Compound & Symmetry & Case & Theory & Remark & Result \\
\hline
Zr5AgSn3 & P63/mcm & neutral Sn vacancy, 36-atom cell & GGA-PBEsol & - & electronic density of states near the Fermi level (within about 0.4 eV) 0.748 states/eV per atom \\
Pt$_{9}$InSn$_{2}$ & P4/mmm & neutral $\mathrm{V_{Pt}}$ (site 3 of 4), 24-atom supercell & AM05 & - & electronic density of states near the Fermi level (within about 0.4 eV) 0.509 states/eV per atom \\
Rh$_{5}$Ge$_{7}$ & I4mm & neutral $\mathrm{V_{Ge}}$ (site 3 of 3), 36-atom supercell & optB88-vdW & - & electronic density of states near the Fermi level (within about 0.4 eV) 0.449 states/eV per atom \\
PtPbAsO$_{6}$ & P312 & - & HSE & - & electronic density of states near the Fermi level (within about 0.4 eV) 0.230 states/eV per atom \\
Ta$_{4}$NbSe$_{4}$ & I4/m & - & GGA-PBEsol & - & electronic density of states near the Fermi level (within about 0.4 eV) 0.507 states/eV per atom; ΔH$_{mix}$ relative to Nb$_{5}$Se$_{4}$ (I4/m) and Ta$_{5}$Se$_{4}$ (I4/m) 18.22 meV per atom \\
β-Ta$_{2}$N & - & $\mathrm{Na_{Ta}}$, 1/18 substitution & mBEEF & - & electronic density of states near the Fermi level (within about 0.4 eV) 0.315 states/eV per atom \\
Ti$_{2}$Nb$_{2}$GaC$_{3}$ & P6$_{3}$/mmc & $\mathrm{Mn_{Ti}}$, dopant: Mn, 8.33% & GGA-PBEsol & - & electronic density of states near the Fermi level (within about 0.4 eV) 0.432 states/eV per atom; spin polarization near the Fermi level -1.17 %; net spin magnetic moment per cell 0.547 Bohr magnetons; largest single-site spin moment (m$_{max}$) 0.962 Bohr magnetons \\
VMnS4 & P-1 & - & vdW-DF-cx & - & electronic density of states near the Fermi level (within about 0.4 eV) 0.577 states/eV per atom; spin polarization near the Fermi level 24.83 %; largest single-site spin moment (m$_{max}$) 2.786 Bohr magnetons \\
Mg$_{3}$IrZn$_{8}$ & P3m1 & neutral $\mathrm{Zn_{Mg}}$ (next to 3 Ir, 1 Mg and 12 Zn), 36-atom supercell & HSE & - & electronic density of states near the Fermi level (within about 0.4 eV) 0.221 states/eV per atom \\
Ba3CaMg & Cmcm & neutral Ba-on-Ca antisite, 30-atom cell & GGA-PBEsol & - & electronic density of states near the Fermi level (within about 0.4 eV) 1.417 states/eV per atom \\
HfNb$_{2}$VN$_{4}$ & P3m1 & neutral $\mathrm{v_{Nb}}$ (site 1 of 2), 32-atom supercell & HSE & - & electronic density of states near the Fermi level (within about 0.4 eV) 0.243 states/eV per atom \\
Ta$_{4}$Mn$_{6}$NiAu & P-3m1 & - & DFT-LDA & - & electronic density of states near the Fermi level (within about 0.4 eV) 0.991 states/eV per atom \\
In4GaAsSb4 & R3m & neutral As interstitial, 30-atom cell & HSE & doubtful: a missing or small moment may come from starting with too little spin, or none & electronic density of states near the Fermi level (within about 0.4 eV) 0.097 states/eV per atom \\
LaTiPO & P4/nmm & - & GGA-PBEsol & - & electronic density of states near the Fermi level (within about 0.4 eV) 0.508 states/eV per atom \\
Pd$_{3}$In & Pm-3m & $\mathrm{Mo_{In}}$, 1/8 substitution & r²SCAN & - & electronic density of states near the Fermi level (within about 0.4 eV) 0.567 states/eV per atom \\
TaNbC2 & R-3m & - & r²SCAN & - & electronic density of states near the Fermi level (within about 0.4 eV) 0.335 states/eV per atom \\